First-principles data

Ti3NbMn8 (P3m1) | r2SCAN | bulk modulus B 88 GPa
La2InSi (Amm2) | r2SCAN | bulk modulus B 56 GPa
Rh$_2$ScY (No. 225) | r2SCAN | bulk modulus B 131 GPa
ordered K$_{0.875}$Li$_{0.125}$Si (No. 205) | r2SCAN | bulk modulus B 19 GPa
Al$_5$Zn$_2$Ba (No. 71) | r2SCAN | bulk modulus B 63 GPa
Ni$_2$Ge (No. 189) | r2SCAN | bulk modulus B 181 GPa
C$_{28}$H$_{26}$Cu$_2$N$_6$S$_4$ (No. 2) | r2SCAN+rVV10 | bulk modulus B 16 GPa
TiNbVMo (F-43m) | r2SCAN | bulk modulus B 165 GPa
Cu$_3$Ba$_7$H$_{17}$ (No. 159) | r2SCAN | bulk modulus B 32 GPa
AgCrY$_2$C (No. 123) | r2SCAN | bulk modulus B 95 GPa
Zn$_{12}$Pd$_3$Ni (No. 123) | r2SCAN | bulk modulus B 132 GPa
ordered Ba$_{0.5}$Sr$_{0.5}$RuO$_4$ (No. 148) | r2SCAN | bulk modulus B 45 GPa